{"formula": "Rb2CaCe2S6", "sg": "C2/m", "xc": "r²SCAN+rVV10 shifted to the HSE06 gap", "refractive index at long wavelengths": 2.20, "electronic permittivity": 4.83, "refractive index at 589 nm": 2.40, "birefringence at long wavelengths": 0.216, "birefringence at 589 nm": 0.343, "onset of direct absorption at 1 per μm [eV]": 2.68}
{"formula": "rhombohedral KPb₂InBr₆", "sg": "R3, #146", "xc": "r²SCAN shifted to the HSE06 gap with spin–orbit coupling", "refractive index at long wavelengths": 2.15, "electronic permittivity": 4.62, "refractive index at 589 nm": 2.36, "birefringence at long wavelengths": 0.053, "birefringence at 589 nm": 0.081, "onset of direct absorption at 1 per μm [eV]": 2.29}
{"formula": "tetragonal LiMgScF₆", "sg": "P4₂nm, #102", "xc": "r²SCAN shifted to the HSE06 gap", "refractive index at long wavelengths": 1.44, "electronic permittivity": 2.07, "refractive index at 589 nm": 1.44, "birefringence at long wavelengths": 0.027, "birefringence at 589 nm": 0.028, "Abbe number": 96}
{"formula": "orthorhombic Rb₂CoSe₂", "sg": "Ibam, #72", "xc": "r²SCAN+rVV10 shifted to the HSE06 gap", "refractive index at long wavelengths": 1.97, "electronic permittivity": 3.88, "refractive index at 589 nm": 2.05, "birefringence at long wavelengths": 0.151, "birefringence at 589 nm": 0.196, "Abbe number": 15}